r²SCAN gives Ag<sub>2</sub>HfSSe<sub>2</sub> (space group C2/m) an average of the 7 shortest interatomic distances from the Ag site of 2.871 Å. HSEsol+SOC gives Nb<sub>2</sub>NiBi (space group P2<sub>1</sub>/m) (-0.5% equibiaxial strain in (010)) an average volume per atom of 17 Å^3/atom. GFN1-xTB (tight binding) predicts that ordered InP<sub>0.2</sub>As<sub>0.8</sub> (space group R-3m) has an average volume per atom of 19 Å^3/atom. HISS predicts that Ca2YTe3 (space group P-3m1) has an elastic stiffness coefficient c<sub>33</sub> of 76.80 GPa, an elastic stiffness coefficient c<sub>44</sub> of 39.42 GPa, an isotropic Poisson ratio (VRH) of 0.244, a polycrystalline longitudinal sound velocity of 4.208 km s⁻¹, a shear sound speed (polycrystalline) of 2.448 km s⁻¹ and an elastic Debye temperature θ<sub>D</sub> of 257.5 K. r2SCAN+D3(BJ) gives C<sub>34</sub>H<sub>20</sub>F<sub>4</sub>O<sub>2</sub> (space group P-1) (external pressure of 6 GPa) a distance from carbon to the furthest atom in its first coordination sphere of 1.440 Å and a relative change in volume ΔV/V<sub>0</sub> of -18.41 %. r²SCAN predicts that Li<sub>5</sub>NBr<sub>2</sub> (space group Immm) (+3% equibiaxial strain in (001), other strain components zero) has a calculated smallest valence-to-conduction band gap at the same k-point of 2.760 eV. r²SCAN predicts that Cs<sub>3</sub>Tl<sub>2</sub>GaO<sub>6</sub> (space group C2/m) (+0.75% equibiaxial strain in (010)) has an effective mass of electrons of 0.31 mₑ. PBEsol+DMFT gives FeAlO<sub>4</sub> (space group I4<sub>1</sub>md) a highest long-lived on-site d-electron moment in the paramagnetic (PM) phase of 2.826 μB and an instantaneous d-shell moment (maximum over sites) of 3.092 μB. LDA predicts that ZrTaNi<sub>2</sub>Si<sub>4</sub> (space group P4mm) has a net magnetic moment μ of 0.0 μ_B/atom. HSE06 predicts that NaIrS<sub>2</sub> (space group P-3m1) has an average volume per atom of 18 Å^3/atom. HSE06 gives HfPb (space group Cmcm) an average volume per atom of 23 Å^3/atom. HSE06 gives Ba2MnS4 (space group Fmmm) (remark: not the ground state) a calculated bandgap energy of 0.0 eV.